orthorhombic Pmc2₁ MgZnO$_{2}$ with Ta at 1.3×10²¹ cm⁻³ on 6.25% of Zn sites (ordered alloy, periodic neutral dopants, undoped r2SCAN lattice, site symmetry m, no SOC) was studied in r2SCAN meta-GGA (remark: not checked against measurements; another form is close in energy, and other methods may prefer it; its carriers are neither clearly free nor bound), where its calculated ⟨E⟩ − E$_{v}$ of the impurity band in the bandgap equals 2.47 eV, its calculated lower edge of the impurity band (IB) in the bandgap relative to E$_{V}$ equals 2.10 eV, its calculated upper edge of the in-gap impurity band relative to the VBM equals 2.54 eV, its proportion of in-gap impurity band states occupied by electrons equals 100 %, its Ta site-projected character of the impurity band (IB) within the bandgap equals 4 % and its degree of localisation of the in-gap impurity band on the atoms neighbouring Ta equals 2 %.

An In atom (bonded to 5 O at 2.04 to 2.32 Å; 3.1 Å from the defect's centre; 0.5 Å into the amorphous InGaZn4O7 from the interface) at an O vacancy (charge +2; 2.0 Å into the amorphous InGaZn4O7 from the interface) in a stack of amorphous HfO$_{2}$/amorphous InGaZn$_{4}$O$_{7}$ heterostructure was studied in PBEsol ΔSCF on HSE06 geometries (remark: atoms' shifts narrowly missed their lab check; one small model of the interface; includes a wider rearrangement of the stack; atoms move off their sites), where its In 3d core-level shift relative to the same atom in the defect-free structure equals 0.50 eV, its In 3d binding-energy shift excluding final-state screening, vs. the same atom with no defect equals 0.56 eV and its final-state relaxation contribution to the In 3d BE shift vs. the same atom with no defect equals -0.06 eV.

The reaction O-AlMeCl* + H2O → O-AlCl(OH)* + CH4 (co-reactant's ligand exchange; following O-H* + AlMe2Cl → O-AlMeCl* + CH4; the grafted Al is bonded to one O and one OH of the surface) on amorphous HfO$_{2}$ surface with 6.7 OH groups per square nanometer (simulation cell of area 1.19 nm²) was studied in HSE06-D3(BJ)//r2SCAN+rVV10 (remark: one patch of a glass that a learned potential made), where its calculated gap between the highest occupied and lowest unoccupied levels of the unreacted thin slab (surface states included) equals 5.29 eV, its position of the slab's highest filled level on the vacuum scale prior to the reaction step equals -7.07 eV, its slab LUMO energy relative to vacuum before the reaction step equals -1.78 eV, its calculated E$_{gap}$ (thin slab, incl. surface states, TS) equals 5.23 eV, its calculated thin-slab band gap including surface states after the reaction and removal of any gaseous product equals 5.34 eV and its ε$_{HOMO}$ of the product slab relative to the vacuum level after removal of any volatile product equals -6.82 eV.

Within PBEsol on r2SCAN geometries, an interstitial Sc atom in fluorinated silicate glass (SiOF) containing 7% F (q = +1, cell-to-cell mean) (remark: not checked against measurements; the glass is a bond-switching model; a lower path may be missing) is found to have a diffusion barrier for 10 Å of travel starting at the global-minimum site of 2.57 eV.

intermediate 2 for H$_{2}$O$_{2}$ oxidation of the Al-P bond of Al(OH)$_{2}$(H$_{2}$O)-PH$_{2}$ (AlP cluster model) in aqueous solution (3 further explicit waters, etchant at 1 mol/L, multistep oxidation; at this point: with the bond whole and a new group other than water on the metal) was studied in ωB97M-V/SMD//B3LYP-D4, where its Al–P(leaving group) Wiberg bond index equals 0.41, its IAO atomic charge at the Al centre equals 1.38 e and its intrinsic atomic orbital (IAO) charge of the departing phosphorus equals 0.20 e.

an unsupported 6-cation-layer (100) slab cleaved from ferroelectric o-ZrO$_{2}$ (Pca21) (Lu-doped in the second cation plane, 2 Zr replaced and 1 O removed per 1×2 cell of 51 Å², no adsorbates, polar axis c) was studied in one-shot HSE06 on r2SCAN+rVV10 orbitals and geometries (remark: not checked against measurements; the doped film is only metastable), where its energy of solution of Lu from cubic bixbyite Lu$_{2}$O$_{3}$, releasing monoclinic ZrO$_{2}$ equals 0.460 eV per Lu.

An O atom (bonded to 3 Ga; 2.77 Å from the defect) at an O vacancy holding one H (charge +1; as H on metal; the missing O was bonded to 3 Ga; nearest metals Ga at 1.9 Å, Ga at 2.0 Å, Ga at 2.3 Å, Ga at 3.4 Å and Ga at 3.4 Å) in amorphous Ga-Zn oxide (Ga:Zn = 5:1) was studied in LAK on r2SCAN geometries (remark: such values missed their lab check; a learned potential made the glass), where its ¹⁷O C_Q equals 4.84 MHz.

An O atom (bonded to 2 In and 1 Ga; 3.40 Å from the defect) at an O vacancy (charge +2; the missing O was bonded to 2 In, 1 Ga and 1 Zn; nearest metals In at 2.1 Å, Ga at 2.2 Å, In at 2.3 Å, Zn at 2.6 Å and In at 3.2 Å) in amorphous multicomponent oxide with In, Ga and Zn cations in a mole ratio of 2:3:1 was studied in r2SCAN meta-GGA (remark: such values missed their lab check; a learned potential made the glass), where its ¹⁷O C_Q equals 5.40 MHz and its η$_{Q}$ equals 0.72.